At the r²SCAN ΔSCF on r²SCAN+rVV10 geometries level, an F atom (bonded to Si of the surface; one of 2 alike) of reacted XeF2 (split into Xe (with no bond to the surface) and 2 × F (on Si)) on Si(110), with one H on each top Si atom (coverage 0.80 per nm²) (remark: its lab check passed, but had no case like this; other products may be lower) shows a core-level F 1s binding energy (from the vacuum level of the adsorbate-free surface, calibrated to one measured line) of 690.07 eV.